DFT results

monoclinic Ga7As4Sb3 (Cm, #8), neutral Sb vacancy (site 3 of 3), 28-atom supercell, referenced to the pure elements
functional: PET-OMat-S (machine-learned potential)
formation energy: 2.37 eV

Ba2Sr6Ca (C2/m)
functional: r2SCAN
formation energy per atom: 0.02 eV/atom

tetragonal ThCs2I2Br4 (I4/mmm, #139)
functional: r2SCAN
remark: doubtful: the cell and its end members may not have kept one structure
formation energy referenced to the Fm-3m phases of Cs2ThI6 and Cs2ThBr6: 3.438 meV/atom

MgLaCu2Si2 (C2/m)
functional: r2SCAN
lattice parameter a: 7.178 Å
lattice constant b: 4.144 Å
unit cell dimension c: 7.162 Å

monoclinic InTlF3 (C2/m, #12), (010) surface plane, film thickness 4.4 Å
functional: LDA
remark: doubtful: it includes the strain energy of another functional's geometry
surface energy σ: 0.42 J/m^2

tetragonal SnZnTi2 (I4/mmm, #139), (100) surface plane, film thickness 8.0 Å
functional: MS1
vacuum work function: 4.04 eV

tetragonal MoW3 (I4/mmm, #139)
functional: r2SCAN
DOS within ~0.2 eV of E_F: 0.442 states/eV per atom

trigonal PbTi2Ba3O9 (P-3m1, #164)
functional: DD-PBE0
computed maximum gap around the Fermi energy: 3.471 eV
computed highest occupied to lowest unoccupied eigenvalue gap: 3.471 eV

GaLiSi2O6 clinopyroxene (C2/c, #15), (001) surface plane, film thickness 9.9 Å
functional: HSE06
valence band maximum below the vacuum level: 7.40 eV

BaPd6Sb4 (P-6m2), Bi substituting for Sb (9-fold site), 1 in 12
functional: HSE06
substitution energy E_sub: 0.60 eV

tetragonal Ni8Ru (I4/mmm, #139), (101) surface plane, film thickness 12.7 Å
functional: HSE06
maximum site-projected spin moment: 1.821 μ_B

monoclinic Zn2AgSc4Mg (C2/m, #12)
functional: WC
DOS within ~0.4 eV of E_F: 0.941 states/eV per atom